- NiCu in P3m1: WC net magnetic moment 0.20 μB/atom
- Cu13Pd2 in P-1, triclinic, +3% biaxial (001) strain at constant perpendicular cell length: HISS theoretical band gap 0.00 eV
- Ba2Al3GaSe8 in Pm: r²SCAN theoretical band gap 3.08 eV
- Ti2HfS4Se2 in Cm: r²SCAN+D3(BJ) lattice constant a 18.31 Å, lattice constant b 3.528 Å, lattice constant c 5.879 Å, density 4.901 g/cm³, mean distance to the nearest neighbour 2.464 Å, β of the conventional cell 90.10 °